Simulation summary

crystal; case; theory; remark; transition level above valence band of amorphous In3GaZn2O8 (+1/0) [eV]
Al on In's site near the interface of amorphous HfO2 on amorphous In3GaZn2O8; 1.5 Å into the amorphous In3GaZn2O8 from interface 1; TASK; "one site in one model; one charge is only metastable; the glass itself may hold the carrier; the same calculation in HSE06 missed its lab check"; -0.35
an O vacancy near the interface of amorphous Al2O3 on amorphous In3GaZn2O8; 4.2 Å into the amorphous Al2O3 from interface 1, at a site bonded to 3 Al; TASK; "one site in one model; one charge is only metastable; the same calculation in HSE06 missed its lab check"; 3.01